interstitial O near the interface of SiO2 on Si0.75Ge0.25(001) strained to Si, 7.0 Å into the Si0.75Ge0.25 from interface 2, bonded to 2 Si at charge 0 by HSE06 hybrid DFT (remark: one site in one model) -> total spin magnetic moment (q = 0) 0.00 Bohr magnetons, nearest-neighbour distance of the O atom (O–Si), q = 0 1.616 Å, net atomic charge on the O atom from IAO population analysis, charge state 0 -0.91 e
4H-SiC (space group P63mc), Au on Si's site, 4H polytype, charge 0, spin 3/2, on the hexagonal site of Si, about C3v symmetry, nucleus: C with 4 Si at 1.88 to 1.89 Å, 4.77 Å from the atom with the most spin, mean of 3 alike by r²SCAN on HSE06 geometries -> spin density integrated over the atom's Voronoi cell 0.035 electrons
the reaction Al(EtCp)I* → Al(EtCp)* + I* on Al/Ir-terminated IrAl(110) by harmonic transition-state theory on optB88-vdW//rev-vdW-DF2 (remark: the same calculation in rev-vdW-DF2 missed its lab check on barriers; an adsorbate's ring lies on the surface, and has nearly left its metal; the barrier may be far too high, as the path may not begin at the reactant's lowest pose; no saddle, as the path falls straight to the products) -> log10 kf(200 °C) in s⁻¹ 10.1, log10 kf(300 °C) in s⁻¹ 10.8, log10 kf(400 °C) in s⁻¹ 11.3
zirconium diboride (space group #191), O interstitial, under 1 bar each of H2O and H2, if no compound forms by r2SCAN meta-GGA (remark: not checked against measurements) -> log10 of the equilibrium concentration of dissolved O in atoms per host atom at 100 °C -51.0, log10 of the equilibrium concentration of dissolved O in atoms per host atom at 400 °C -29.2, log10 of the equilibrium concentration of dissolved O in atoms per host atom at 800 °C -19.0
Au_Ru substitutional defect in amorphous Ru72B28, mean over sites by RPBE on r²SCAN geometries (remark: the same calculation in r2SCAN missed its lab check; a learned potential made the glass; some hops end in hardly any well; some hops differ from the host atom's; sites were chosen for an easy hop of the host's atom) -> activation energy of the vacancy hop relative to that of Ru itself (difference in barriers minus vacancy binding) -0.72 eV
sapphire (aluminum oxide), Mn interstitial, charge +3, 2 unpaired electrons by HSE06 hybrid DFT -> interatomic separation r(Mn-O) for the 6 O atoms closest to Mn 1.90 Å, Mn–O bond-stretching stiffness for each of the 6 O atoms closest to Mn 11.2 eV/Å², interatomic separation r(Mn-Al) for the 2 Al atoms closest to Mn 2.27 Å, Mn–Al bond-stretching stiffness for each of the 2 Al atoms closest to Mn 10.6 eV/Å²
amorphous SiO2 slab bearing 4.1 OH per square nanometer of surface, band of the Si-O stretch of OH bonded to Si (mixed with the bend of OH bonded to Si; motion of the slab's own bonds; the higher in wavenumber of 2 such; one mode per cell) at the reacting site after the step O-H* + O-SiMe2(NMe2)* → (O)2SiMe2* + HNMe2 (earlier: SiMe2(NMe2)2 binds at O-H and loses NMe2 as HNMe2), 1.5 nm² cell by rev-vdW-DF2 (remark: not checked against measurements; one small patch, and a learned potential made the glass; the product may have lower forms) -> integrated IR absorption intensity per cell, polarised along the surface normal 26 km/mol
clean Si0.5Ge0.5(100)-p(2×2) with buckled dimers, surface Si atom (bonded to Si and 2 Ge, and to Cl of the adsorbate; 0.6 Å below the adsorbate-free surface's top heavy atom) beside intact adsorbed AlCl3, coverage 0.82 per nm² by r²SCAN on r²SCAN+rVV10 geometries (remark: one random arrangement of the alloy) -> Bader effective charge of silicon in the ground state 0.39 e, Si Bader charge (core-hole state, incl. hole charge) -0.34 e
a shorted capacitor of polar (Pca21) HfO2 (001) between Mo(110) electrodes, 8 cation planes thick, bcc Mo strained to fit the film, abrupt single-domain model, polarization counted from cubic fluorite, with 1 O added for each outermost cation at its top interface by RPBE on r²SCAN+rVV10 geometries (remark: not checked against measurements) -> Δ[(φn,top + φn,bottom)/2] between polarization states (up − down) -0.40 eV
anatase titania, vanadium replacing Ti, charge +2, spin 1/2, about C1 symmetry, nucleus: Ti with 6 O at 1.88 to 2.23 Å, 2.23 Å from the atom with the most spin by HSE06 hybrid DFT (remark: a lower, rearranged state exists) -> spin density integrated over the atom's Voronoi cell -0.009 electrons, site-projected net spin of s character (PAW sphere) -0.001 electrons, site-projected net spin of p character (PAW sphere) -0.002 electrons, d-projected spin magnetization within the atom's PAW sphere -0.008 electrons
copper (space group #225), adsorbed B* on the (111) facet, unreconstructed, with the A step (close-packed, with a square microfacet), on the vicinal (557) surface with terraces 12.4 Å wide, one B per 7.6 Å of step by DFT (PBEsol) (remark: the same calculation in r2SCAN+rVV10 missed its lab check) -> step-edge binding energy Eb (most favourable terrace site to most favourable step site, positive for attraction to the step) 1.17 eV, change in step formation energy per unit length when B moves from a terrace site to a step site -154 meV/Å, log10 of the step-to-terrace site occupancy ratio (most stable site of each, dilute Boltzmann estimate at 25 °C) 19.8, log10 of the step-to-terrace site occupancy ratio (most stable site of each, dilute Boltzmann estimate at 200 °C) 12.5, log10 of the step-to-terrace site occupancy ratio (most stable site of each, dilute Boltzmann estimate at 400 °C) 8.8
TiCl4 adsorbed on Si-terminated C54-TiSi2(111) precovered with 8.8 CH3 per nm², 1.36 nm² cell by r²SCAN+rVV10//rev-vdW-DF2 (remark: the same calculation in rev-vdW-DF2 missed its lab check on clean surfaces; the surface itself rearranges; an adsorbed state may be short-lived; may include a further rebuilding of the surface) -> adsorption energy E_ads (negative = bound) -0.58 eV
N_O point defect close to the interface of amorphous HfO2 on amorphous SiO2, 1.3 Å into the amorphous HfO2 from interface 1, at a site bonded to 3 Hf, Fermi level at the VBM of amorphous HfO2, against N2 molecules and O2 molecules by HSE06 hybrid DFT (remark: one site in one model; includes a wider rearrangement of the stack; not converged with the cell's size; an unsure charge correction; not checked against measurements) -> E_f (q = +5) -4.16 eV
KTaO3 (perovskite, 8 f.u. cell, 4 Na in place of K), one quasi-random cell, stress-free, space group Pmm2 by r²SCAN+rVV10 (remark: not checked against measurements; functionals give different space groups) -> maximum displacement d_max of O from its ideal site 0.22 Å
amorphous 3:2:1 indium-gallium-zinc oxide, O atom (bonded to 2 In, 1 Ga and 1 Zn at 1.88 to 2.44 Å), defect-free, quenched sample 5 by LAK on r²SCAN geometries (remark: such values missed their lab check; a learned potential made the glass) -> C_Q(¹⁷O) -3.33 MHz
clean Ge(001)-2×1, reaction Si2H6(g) → Si2H5* + H* (dissociative adsorption; Si2H5 goes to the Ge atom and H to the B atom) at the two atoms of one dimer (bare Ge and bare B), 2.56 nm² cell by transition-state theory on rev-vdW-DF2//r²SCAN+rVV10 (remark: r2SCAN+rVV10 missed its lab check on barriers; a barrierless path may exist; one fragment hasn't reached its own site) -> lg(r/s⁻¹) per free surface site, gas → TS, 1 Torr, 300 °C 3.7, lg(r/s⁻¹) per free surface site, gas → TS, 1 Torr, 400 °C 3.5, lg(r/s⁻¹) per free surface site, gas → TS, 1 Torr, 500 °C 3.3, log₁₀ of the first-order rate constant for reaction from the adsorbed state, in s⁻¹, at 300 °C 11.3, log₁₀ of the first-order rate constant for reaction from the adsorbed state, in s⁻¹, at 400 °C 11.5, log₁₀ of the first-order rate constant for reaction from the adsorbed state, in s⁻¹, at 500 °C 11.7
amorphous InGaZnO4 of low density (5.53 g/cm³), O atom (bonded to 2 In and 2 Ga; 2.81 Å from the defect) at an O vacancy holding two H (charge 0; as two H on metals; the missing O was bonded to 3 In and 1 Ga; nearest metals Ga at 1.9 Å, In at 2.3 Å, In at 2.4 Å, In at 2.8 Å and Zn at 3.3 Å) by HSE06 on r²SCAN geometries (remark: such values missed their lab check; a learned potential made the glass; includes a lasting rearrangement of the glass) -> C_Q(¹⁷O) 3.61 MHz
reaction Al(dmap)(CH3)2* → Al(dmap)(CH3)* + CH3* on Al-terminated NiAl(100), dmap: 1-dimethylamino-2-propoxide by r²SCAN+rVV10//rev-vdW-DF2 (remark: this method puts whole depositions too far uphill) -> surface reaction energy ΔE, each adsorbate in its own cell -0.33 eV
yttrium substituted on the hafnium site at the 180° domain wall on (010) in ferroelectric Pca2_1 HfO2, with the tetragonal pattern reversed and the polar layers in register, which is locally Pbca, at -2% biaxial strain across the polar axis, charge -1, defect at (0, 0, 0) of the non-polar parent's cell, one defect per 52 Å² of wall, wall moving with oxygen crossing the cation plane by HSE06 on r²SCAN+rVV10 geometries (remark: not checked against measurements) -> energy barrier for moving the defect-free domain wall over the same wall area 0.831 eV
zirconium mononitride (space group #225), S interstitial migration, at rest S takes a site of N and pushes that atom out by RPBE + harmonic transition-state theory on rescaled r²SCAN geometries and vibrations (remark: not checked against measurements; the lowest interstitial has a host atom off its site, which may take a high barrier to reach; in the undisturbed crystal it would dissolve less, bind to vacancies much more strongly and perhaps move faster; the small cell strains the interstitial, raising its energy; the small cell strains the saddle, raising its energy; a lower path may have been missed; most of the impurity would be trapped at vacancies, so a measured diffusivity would be lower) -> base-10 logarithm of the diffusivity D (m²/s) at 100 °C -48.7, base-10 logarithm of the diffusivity D (m²/s) at 400 °C -30.3, base-10 logarithm of the diffusivity D (m²/s) at 800 °C -21.8, diffusion activation energy Q (from the slope of the Arrhenius plot at 400 °C) 3.05 eV, log10 D0 (D0 in m²/s, T = 400 °C) -7.4
Cl-exchanged Ge(111):H (one H per top Ge atom) with 0.8 H per nm² converted to Cl, reaction H(surface) + HCl(g) → Cl(surface) + H2(g), 1.25 nm² cell by r²SCAN+rVV10 (remark: this method missed its lab check on metals) -> cumulative average reaction energy up to this coverage, starting from zero -0.75 eV
monoclinic hafnia (space group #14), Sn replacing Hf adjacent to Y replacing Hf, in its lowest form at each charge by HSEsol (remark: not checked against measurements) -> lowest eigenvalue of the elastic dipole tensor in charge state -1, with the Fermi level at the VBM (positive for lattice expansion) 5.7 eV, P2 (principal elastic dipole components ordered P1 ≤ P2 ≤ P3, positive = expansive), q = -1, EF = E_VBM 9.1 eV, highest principal component of the elastic dipole tensor, P_max (charge state -1, Fermi level at the valence band maximum, positive for expansion of the host) 16.7 eV
platinum (space group #225), beryllium on a platinum site at a coherent twin boundary (CTB) on (111) by r2SCAN meta-GGA (remark: this method missed its lab check) -> change in fault energy per 1% of sites, estimated for a dilute random solid solution -1.1 mJ/m²
p(2×2)-reconstructed clean Si(100) with buckled dimers, one impact of a neutral 50 eV Ar atom, incident along the normal, on a line that passes 1.31 Å from Si 0.7 Å below the top and 0.90 Å from Si 1.4 Å below the top, slab at 0 K, at the moment of the greatest force on the projectile by PBEsol on r²SCAN geometries (remark: not checked against measurements; one trajectory, not a mean) -> potential energy change ΔE_pot from the resting slab and far-off projectile 18.80 eV
bare Ru(0001) substrate, ordered monolayer of the amine C18H39N (R-NH2 → RNH2*, R = octadecyl) by BEEF-vdW on rev-vdW-DF2 geometries (remark: this kind of calculation missed its lab check) -> grafting density giving the lowest per-molecule energy (of 3.97, 4.54 and 5.29) 5.29 molecules/nm²
tungsten (space group #229), randomly distributed Nb_W substitutional defects, 6.0 per 100 lattice sites by DFT (PBEsol) -> Fermi-level DOS per atom 0.42 states/(eV atom)
cobalt disilicide (space group #225), F interstitial, under 1 bar of F2, if no compound forms by r2SCAN meta-GGA (remark: not checked against measurements; beyond the dilute limit, so only a formal value) -> log10 of the equilibrium concentration of dissolved F in atoms per host atom at 100 °C 6.5, log10 of the equilibrium concentration of dissolved F in atoms per host atom at 400 °C 2.3, log10 of the equilibrium concentration of dissolved F in atoms per host atom at 800 °C 0.5
aluminum nitride (space group #186), ordered alloy formed by replacing 1 out of every 8 Al atoms with C, wurtzite structure, neutral Al7CN8 cell of symmetry Cm, in tension along [0001], other stresses relaxed by HSE06 on r²SCAN geometries (remark: not checked against measurements; the cell distorts with no load, and only one orientation of that was followed; earlier instabilities weren't tested) -> ideal tensile strength estimated at the r2SCAN peak strain 33.4 GPa
SrTiO3 (perovskite, 8 f.u. cell, 4 Ba in place of Sr), one quasi-random cell, (110) film at -2% biaxial strain, space group Ama2, pseudocubic axes a ≤ b by PBEsol on r²SCAN+rVV10 geometries (remark: not checked against measurements; for one orientation of the dopants) -> average Born effective charge of Ti along the a axis 6.64 e, mean titanium dynamical effective charge along the b axis 6.64 e, site-averaged BEC of Ti along c 7.23 e, average Born effective charge of O along the a axis -3.11 e, mean oxygen dynamical effective charge along the b axis -3.11 e, site-averaged BEC of O along c -3.30 e
hydroxylated monoclinic ZrO2(-111) surface (4.5 bridging OH/nm²), C atom (in C12H10Co2O6; bonded to O and Co; one of 5 alike) of reacted dicobalt hexacarbonyl tert-butylacetylene (rearranged), coverage 0.75 per nm² by PBEsol ΔSCF on r²SCAN+rVV10 geometries (remark: not checked against measurements; other products may be lower; less sure, as electrons probably drifted into a level that the hole pulls down) -> core-level C 1s binding-energy shift (relative to C bonded to O and Co in gaseous CCTBA, a mean over 6 such atoms) -0.91 eV
regular Si-Si bond with added F near the SiO2/Si(001) interface (model 2), 1.9 Å into the Si from interface 1 by HISS (remark: one site in one model; not checked against measurements) -> Eb(F) at constant q = +1 (vs. free F atom, Eb > 0 means bound) 6.34 eV, Eb(F) at constant q = 0 (vs. free F atom, Eb > 0 means bound) 3.75 eV, E_bind (isolated F atom reference, EF = E_VBM(Si), > 0 if bound) 5.02 eV, fluorine binding energy referenced to the free atom for a Fermi level in the middle of the silicon band gap (positive when bound) 4.31 eV
the aqueous conversion of [Sc(C6H4O2)(H2O)4]⁺ (octahedral, singlet, ligand bound by 2 phenolic O) to [Sc(C6H4O2)(H2O)5]⁺ (pentagonal bipyramidal, singlet, ligand bound by 2 phenolic O), balanced by liquid water; ligand, in any protonation state: catecholate by ωB97M-V/SMD//B3LYP-D4 with 12 explicit outer waters and a learned potential's vibrations (remark: not checked against measurements; unsure by about 10 kJ/mol) -> standard Gibbs free energy change at 25 °C 10.0 kJ/mol